Computed values

Formula, Space group, System, Method, Result, observed
Cu2CoAl4 intermetallic, "P4/mmm, #123", -, HSE, bulk modulus 128 GPa, -
In8O8Te3S, "P4/mmm, #123", lattice fixed to that of Bi8O8Te3S, HSE, density of states within about 0.4 eV of the Fermi level 0.167 states/eV per atom, -
chalcopyrite AgAlSe2, -, +0.5% equibiaxial strain in (001), r2SCAN+D4, calculated smallest direct gap 1.765 eV, "unstrained AgAlSe2 (chalcopyrite, I-42d): band gap = 2.55 eV"
In3AlN3As, "P3m1, #156", lattice fixed to that of In3AlN3P, GGA-PBEsol, density of states within about 0.2 eV of the Fermi level 0.159 states/eV per atom, -